Calculated properties

Within HISS, a SrAuBiSe₃(010) slab (space group P2₁/m) (thickness t = 12.2 Å) is found to have an ionization energy of 6.01 eV.
A two-dimensional crystal of BiSbSe₂Te (space group P2₁/m) (number of layers: 2) was studied in HISS+SOC, where its ionization energy equals 5.91 eV.
an InB₂P₂As(11-20) slab (space group P3m1) (thickness t = 7.0 Å) was studied in DFT (PBEsol), where its ionization energy equals 4.98 eV.
Within HSE03, a RbLi₂AcBi₂(11-20) slab (space group P-3m1) (thickness t = 7.3 Å) is found to have an ionization energy of 3.61 eV.
Within r2SCAN meta-GGA, the (010) surface of YNbO4 (space group P2/c) (10.8 Å film) is found to have an ionization energy of 7.35 eV.
a Na₂PdH₆(111) slab (space group Fm-3m) (thickness t = 8.3 Å) was studied in r2SCAN meta-GGA, where its ionization energy equals 5.96 eV.
A sheet of InSbSe3 (space group P3m1) (2 layers) was studied in HLE17 (remark: doubtful), where its ionization energy equals 6.38 eV.
Within r2SCAN meta-GGA, a Cd₂SnS₂Se(11-20) slab (space group P3m1) (thickness t = 7.9 Å) is found to have an ionization energy of 4.79 eV.